First-principles data

Crystal; Case; Theory; Remark; lg(r_net / s⁻¹) per site, competing pathways excluded, T = 150 °C; lg(r_net / s⁻¹) per site, competing pathways excluded, T = 250 °C; lg(r_net / s⁻¹) per site, competing pathways excluded, T = 350 °C
bare Cu(111) slab; "reaction Ru(EtCp)2 → Ru(EtCp)* + EtCp* (Ru(EtCp)2 = bis(ethylcyclopentadienyl)ruthenium) at a full inhibitor layer of 1-hexene (bound by BuCHCH2 → C6H11* + ½ H2; 2.7 per nm²), less one molecule per cell,, surface cell area 1.48 nm², p = 10 Pa"; transition-state theory on rev-vdW-DF2//r²SCAN+rVV10; "not checked against measurements; from a constrained structure, not a true saddle; the inhibitors move aside, over an unknown barrier; the product can fall back, so it assumes a further step that takes 1 s; with estimated vibrations"; -24.1; -22.0; -20.5
bare W(110); "reaction Hf(NO3)4 → HfN4O12* (with its ring open) at a full inhibitor layer of acetic acid (bound by AcOH → C2H3O2* + ½ H2; 7.4 per nm²), 1.48 nm² cell, gas at 10 Pa"; transition-state theory on optB88-vdW//r²SCAN+rVV10; "not checked against measurements; from a constrained structure, not a true saddle; its electronic state is in doubt; other bonds change too; the adsorbed precursor is ionized, so this holds only at about one per cell; the inhibitors move aside, over an unknown barrier; the top may be a constrained point on the way into the layer; with estimated vibrations"; -10.0; -8.7; -7.7